First-principles data

1. clean TiO2-terminated tetragonal SrTiO3(001) surface after substitution of 7.4 O nm⁻² by 2 F each, periodic surface cell, 1.21 nm² in area: r2SCAN+rVV10 (remark: a rebuilt layer, which a real surface needn't reach; the slab may be too thin) ⟨q_Bader⟩ before modification, surface Ti sites taking up 1 added F 2.34 e, final-state mean Bader charge of surface titanium bonded to 1 added F 2.34 e, pre-modification average Ti–O back-bond distance (bonds that remain unbroken) at surface Ti sites that bind 1 added F 1.949 Å, post-modification average Ti–O back-bond distance (unbroken bonds) at surface Ti sites with 1 added F 1.929 Å